{"formula": "aqueous cleavage of the Si-H bond of SiH2(CH3)-H (a cluster model of hydrogen-rich SiC or SiCO) by water", "case": "in neat water with 3 additional explicit waters, direct route without adduct formation", "xc": "ωB97M-V/C-PCM//B3LYP-D4", "remark": "this method missed its lab check", "complexation free energy at 25 °C (reactant complex minus separated reactants) [kJ mol⁻¹]": 23.3, "transition-state Gibbs energy with respect to the separated reactants at 25 °C (Si-O bond forming, Si-H bond breaking, 4 hydrogen transfers) [kJ mol⁻¹]": 145.4, "Gibbs free energy change from the separated reactants to the product complex at 25 °C [kJ mol⁻¹]": -51.7}
{"formula": "aqueous-phase reaction of Si(OH)3-OH with water that breaks the Si–O bond", "case": "in neat water with 6 additional explicit waters, associative route", "xc": "r2SCAN-D4/SMD//B3LYP-D4", "remark": "this method missed its lab check", "complexation free energy at 25 °C (reactant complex minus separated reactants) [kJ mol⁻¹]": -2.2, "G_rel of the 1st intermediate (adduct, T = 25 °C, referenced to separated reactants) [kJ mol⁻¹]": 60.7, "ΔG‡ of TS2 (2 H transfers) measured from the separated reactants at 25 °C [kJ mol⁻¹]": 61.3, "free energy of intermediate 2 (an adduct) with respect to the isolated reactants at 25 °C [kJ mol⁻¹]": 48.1, "free energy at 25 °C of the third activated complex (cleavage of the Si-O bond) with the separated reactants taken as zero [kJ mol⁻¹]": 49.1, "Gibbs free energy change from the separated reactants to the product complex at 25 °C [kJ mol⁻¹]": 2.2}
{"formula": "breaking of the Si-Ge bond in a cluster model of SiGe, Si(OH)3-GeH3, on reaction with NH2O⁻ in the aqueous phase", "case": "associative pathway, 3 additional explicit waters, etchant concentration 1 mol/L", "xc": "ωB97M-V/SMD//B3LYP-D4", "remark": "this method missed its lab check", "complexation free energy at 25 °C (reactant complex minus separated reactants) [kJ mol⁻¹]": -31.1, "Gibbs free energy of the first transition state (Si-O bond formation) relative to the separated reactants at 25 °C [kJ mol⁻¹]": 10.5, "G_rel of the 1st intermediate (adduct, T = 25 °C, referenced to separated reactants) [kJ mol⁻¹]": -11.5, "ΔG of TS2 vs. separated reactants (Si–Ge cleavage, 25 °C) [kJ mol⁻¹]": -6.6, "Gibbs free energy change at 25 °C from the separated reactants to the second intermediate, with the bond broken and a new group bonded to the central atom [kJ mol⁻¹]": -48.3, "Gibbs free energy of TS3 (H transfer) relative to the separated reactants at 25 °C [kJ mol⁻¹]": -30.6}
{"formula": "Si-O scission by HF2⁻(aq) in Si(CH2Cl)(CH3)2-OSiH3 (silylated oxide/low-k cluster model)", "case": "associative pathway, 3 additional explicit waters, etchant concentration 1 mol/L", "xc": "PBE0-D3(BJ)/SMD//B3LYP-D4", "remark": "this method missed its lab check", "complexation free energy at 25 °C (reactant complex minus separated reactants) [kJ mol⁻¹]": 29.6, "first transition-state Gibbs energy referenced to infinitely separated reactants (silicon–fluorine bond formation and 2 hydrogen transfers, 25 °C) [kJ mol⁻¹]": 82.9, "Gibbs free energy of the intermediate (adduct) relative to the separated reactants at 25 °C [kJ mol⁻¹]": 79.4, "Gibbs free energy change from the separated reactants to the product complex at 25 °C [kJ mol⁻¹]": 35.9}
{"formula": "acidic Si-O hydrolysis of SiF3-OGa(OH)2(H2O) (Ga silicate cluster) with H3O⁺(aq)", "case": "associative pathway, 3 additional explicit waters, etchant concentration 1 mol/L", "xc": "ωB97M-V/C-PCM//B3LYP-D4", "remark": "this method missed its lab check; includes the metal's uptake of water; the metal may hold too few waters; forms with a further bridge, which can be much lower, were left out", "complexation free energy at 25 °C (reactant complex minus separated reactants) [kJ mol⁻¹]": -20.2, "Gibbs free energy of the first transition state (Si-O bond formation) relative to the separated reactants at 25 °C [kJ mol⁻¹]": 10.9, "G_rel of the 1st intermediate (adduct, T = 25 °C, referenced to separated reactants) [kJ mol⁻¹]": 0.6, "free energy of intermediate 2 (an adduct) with respect to the isolated reactants at 25 °C [kJ mol⁻¹]": -7.7, "relative free energy of TS3 (2 H transfers, 25 °C, isolated reactants = 0) [kJ mol⁻¹]": 15.9, "G_rel of the 3rd intermediate (adduct, T = 25 °C, zero at isolated reactants) [kJ mol⁻¹]": -10.6}
{"formula": "the aqueous cleavage of the Si-C bond of SiF3-CH2F (a cluster model of a low-k film, as made or after a plasma) by OH⁻", "case": "3 further explicit waters, etchant at 1 mol/L, associative path", "xc": "ωB97M-V/C-PCM//B3LYP-D4", "remark": "this method missed its lab check", "complexation free energy at 25 °C (reactant complex minus separated reactants) [kJ mol⁻¹]": 34.4, "Gibbs free energy of the intermediate (adduct) relative to the separated reactants at 25 °C [kJ mol⁻¹]": -83.9, "ΔG(TS2) relative to separated reactants at 25 °C, Si–O forms, Si–C breaks and H transfers [kJ mol⁻¹]": 44.6, "Gibbs free energy change from the separated reactants to the product complex at 25 °C [kJ mol⁻¹]": -192.2}
{"formula": "the aqueous cleavage of the Si-N bond of Si(NHSiH3)2(NH2)-NHSiH3 (a cluster model of silicon nitride) by H2F3⁻", "case": "3 further explicit waters, etchant at 1 mol/L, associative path", "xc": "ωB97M-V/C-PCM//B3LYP-D4", "remark": "this method missed its lab check", "complexation free energy at 25 °C (reactant complex minus separated reactants) [kJ mol⁻¹]": 12.2, "Gibbs free energy of the first transition state (Si-F bond formation) relative to the separated reactants at 25 °C [kJ mol⁻¹]": 36.3, "G_rel of the 1st intermediate (adduct, T = 25 °C, referenced to separated reactants) [kJ mol⁻¹]": -27.1, "ΔG‡ of TS2 (2 H transfers) measured from the separated reactants at 25 °C [kJ mol⁻¹]": 15.8, "free energy of intermediate 2 (an adduct) with respect to the isolated reactants at 25 °C [kJ mol⁻¹]": -3.6, "G_rel of the 3rd intermediate (adduct, T = 25 °C, zero at isolated reactants) [kJ mol⁻¹]": -7.4}
{"formula": "Si–Si bond rupture in aqueous medium with HF as the etching species (silicon represented by the cluster SiF3–SiH2SiH3)", "case": "associative pathway, 3 additional explicit waters, etchant concentration 1 mol/L", "xc": "r2SCAN-D4/SMD//B3LYP-D4", "remark": "this method missed its lab check", "complexation free energy at 25 °C (reactant complex minus separated reactants) [kJ mol⁻¹]": 17.1, "first transition-state Gibbs energy referenced to infinitely separated reactants (silicon–fluorine bond formation and 2 hydrogen transfers, 25 °C) [kJ mol⁻¹]": 18.8, "Gibbs free energy of the intermediate (adduct) relative to the separated reactants at 25 °C [kJ mol⁻¹]": -0.5, "G(TS2) − G(separated reactants) for Si–Si cleavage with H transfer at 25 °C [kJ mol⁻¹]": 84.0, "Gibbs free energy change from the separated reactants to the product complex at 25 °C [kJ mol⁻¹]": -97.4}